compound, case, method, remark, avg. bond length (stretching bonds) [Å]
α-cristobalite SiO2(101) surface with 4.9 single silanol groups per nm², "band of the Si-O stretch of OH bonded to Si (the higher in wavenumber of 2 such; one mode per cell) at the reacting site after the step O-SiMe3* + ZrCp(NMe2)3 → O-Zr(C5H5)(NMe2)2* + SiMe3(NMe2) (earlier: SiMe3(NMe2) binds at O-H and loses NMe2 as HNMe2), 1.6 nm² cell", rev-vdW-DF2, the product may have lower forms, 1.623